According to DFT-PBEsol, a neutral Cs vacancy in Cs2HfF6 (P-3) (27-atom cell) has a mean outward shift of the defect site's first shell of neighbours of 0.075 Å and a largest shift of a host atom of 0.179 Å.